{"formula": "orthorhombic Ag2InS2I", "sg": "#36", "xc": "r²SCAN+rVV10, an upper bound", "ferroelectric switching barrier [meV per atom]": 88.3}
{"formula": "rhombohedral NaPbF3", "sg": "#161", "xc": "r2SCAN", "ferroelectric switching barrier [meV per atom]": 56.7}